Calculated properties

Q: What does RPBE give for a single Al adatom at a B step (with a triangular microfacet) of Zn(0001) (remark: the same calculation in r2SCAN+rVV10 missed its lab check on barriers; the adatom is metastable, as it's lower once it enters or rearranges the surface)?
A: The diffusion barrier for hopping along the lower step edge is 0.191 eV, the activation energy for hopping down over the step edge, starting at the upper edge is 0.493 eV and the E_a for step descent by exchange (initial state at the upper step edge) is 0.043 eV.